Calculated properties

Calculations on a Ga atom (bonded to 4 O; 2.96 Å from the defect) at an O vacancy (charge +2; the missing O was bonded to 2 In and 1 Zn; nearest metals In at 2.2 Å, Ga at 2.4 Å, Zn at 2.7 Å, Ga at 3.0 Å and In at 3.0 Å) in glassy InGaZnO4 with r²SCAN (remark: such values missed their lab check; a learned potential made the glass) yield a ⁷¹Ga NMR quadrupolar coupling parameter C_Q of 7.2 MHz and a quadrupole asymmetry parameter η of 0.74. Calculations on a Ga atom (bonded to 4 O; 3.50 Å from the defect) at interstitial H (charge -1; as H on metal; nearest metals Ga at 1.5 Å, Ga at 2.9 Å, Ga at 2.9 Å, Ga at 3.0 Å and Ga at 3.3 Å) in glassy Ga2O3 with r²SCAN (remark: such values missed their lab check; a learned potential made the glass; usually not the lowest form at this charge; the sign means little, as η is near 1) yield a ⁷¹Ga NMR quadrupolar coupling parameter C_Q of 13.2 MHz and a quadrupole asymmetry parameter η of 0.94.